Simulation summary

| Crystal | Case | Method | Remark | Result |
|---|---|---|---|---|
| dried non-crystalline SiO2 with strained, surface-exposed Si and free OH at an areal density of 1.4 nm⁻² | C atom (bonded to H, O and 2 C) of intact adsorbed AlMe2(OiPr), coverage 0.69 per nm² | HSE06 ΔSCF on r²SCAN+rVV10 geometries | its lab check passed, but had no case like this; one small patch, and a learned potential made the glass; the surface is metastable, as it has a lower form; at best metastable, as a reacted form is lower | C 1s XPS binding energy referred to the vacuum level of the surface before adsorption and calibrated to a single measured peak 292.87 eV |
| Ru(0001), with a quarter layer of O in hcp hollows (2×2) | C atom (bonded to 2 H, C and I) of intact adsorbed EtI, coverage 0.99 per nm² | r²SCAN ΔSCF on r²SCAN+rVV10 geometries | its lab check passed, but had no case like this | C 1s binding energy (referenced to the Fermi level, calibrated to one measured line) 284.49 eV |
| bare (110) face of NiAl | C atom (bonded to H and 2 C; one of 5 alike) of intact adsorbed aniline, coverage 1.08 per nm² | RPBE ΔSCF on r²SCAN+rVV10 geometries | its lab check passed, but had no case like this | C 1s binding energy (referenced to the Fermi level, calibrated to one measured line) 284.62 eV |
| clean amorphous InGaZnO4 | C atom (bonded to 3 H and C; one of 3 alike) of intact adsorbed dicobalt hexacarbonyl tert-butylacetylene, coverage 0.86 per nm² | PBEsol ΔSCF on r²SCAN+rVV10 geometries | its lab check passed, but had no case like this; one small patch, and a learned potential made the glass | C 1s XPS binding energy referred to the vacuum level of the surface before adsorption and calibrated to a single measured peak 290.19 eV |